Simulation summary

formula & system & method & remark & energy of the transition state relative to the neutral dangling bond alone, H2 in the gas and a hole at the valence edge of Ge [eV] \\
\hline
near-interface Ge dangling bond (back bonds: 2 Ge, 1 O) in Al2O3 on Ge(001) & 0.3 Å into the Ge from interface 2, the lower (001) face of Ge against Al2O3, total charge +1, reaction: among the atoms of Ge-H + H in a bond of the channel, a step that breaks Ge-H, Ge-H, Ge-H and O-Al and forms Ge-H, Ge-Ge and O-H & r²SCAN & one path at one site in one model; a more direct path may be much lower; more than one step, with one saddle converged; not checked against measurements & 1.14 \\